TaNbAsP (Imm2, no. 44), +2.4% biaxial strain parallel to (001), zero out-of-plane strain
functional: PBEsol
remark: doubtful
mean Fermi velocity: 3.156 10⁵ m/s

InAs (P4/nmm, no. 129)
functional: vdW-DF-cx
mean Fermi velocity: 5.149 10⁵ m/s

L12 PdCu3 (Pm-3m, no. 221), -2% (001) biaxial strain
functional: LDA
remark: doubtful
mean Fermi velocity: 7.162 10⁵ m/s

In2Cd (I4/mmm, no. 139), with the lattice vectors of Hg2Cd
functional: LDA
remark: doubtful
mean Fermi velocity: 12.76 10⁵ m/s